Calculated properties

Within LDA, 4-layer WS2 with AbA BcB AbA BcB stacking (anions in capital letters, lowest plane first, electric field D/ε0 applied along the stacking axis, positive bottom to top, atoms not allowed to move) (remark: not checked against measurements) is found to have an out-of-plane electronic polarizability per area over ε0 (slope of the potential step against the field) of 20.67 Å.